DFT results

According to r2SCAN+rVV10, (H₃O)(HF)₃F (space group P-1, triclinic) has an avg. Bader charge (O) of -1.26 e, an avg. Bader charge (H) of 0.73 e and an avg. Bader charge (F) of -0.77 e.
According to r2SCAN+rVV10, C18H14N2O5 (space group Cmc21) has an average Bader volume of C of 9.2 Å³, an average Bader volume of H of 5.9 Å³, an average Bader volume of O of 15.7 Å³ and an average Bader volume of N of 16.1 Å³.
At the r2SCAN+rVV10 level, EuSnI₄ (space group P2/m, monoclinic) shows an average Bader volume of Eu of 22.1 Å³, an average Bader volume of Sn of 25.3 Å³ and an average Bader volume of I of 50.9 Å³.
According to DFT-r2SCAN, ordered Fe₂NiGe₀.₅Si₀.₅ (space group P-4m2, tetragonal) has a Vzz(Ni) of -0.09 ×10²¹ V/m², a Ni quadrupolar asymmetry parameter ηQ of 0.25, a modulus of the nickel nuclear quadrupole coupling e²Qq/h of 0.361 MHz, a highest Ni NQR frequency of 0.182 MHz, a Vzz(Ge) of 0.01 ×10²¹ V/m² and a Vzz(Si) of 0.05 ×10²¹ V/m².